We ran DFT-PBEsol on the neutral Au vacancy in AuGdBaSe₃ (Cmcm) (36-atom simulation cell) and found that its average outward movement of the atoms coordinating the defect site is -0.080 Å and its greatest distance moved by any host atom is 0.097 Å.